{"compound": "Pb3Bi2S6", "space_group": "Cmcm", "method": "r²SCANh", "remark": "it relaxed far from the starting structure", "theoretical least direct gap [eV]": 1.37}
{"compound": "monoclinic K₄Ge(P₂S₆)₂", "space_group": "C2/c", "system": "structure relaxed with r2SCAN+rVV10", "method": "CAM-B3LYP", "theoretical least direct gap [eV]": 6.02}